{"formula": "TiAl(001)/LaInO3(100) stack", "xc": "r2SCAN+rVV10 with HSE06 band edges", "remark": "this method failed a lab check: a barrier's change between two metals on one substrate", "electron barrier height [eV]": 0.206, "hole barrier height [eV]": 4.14}
{"formula": "ScGe(111) on Y2GeO5(20-1)", "xc": "r2SCAN+rVV10", "remark": "this method failed a lab check: work of separation", "work of separation [J/m²]": 1.35}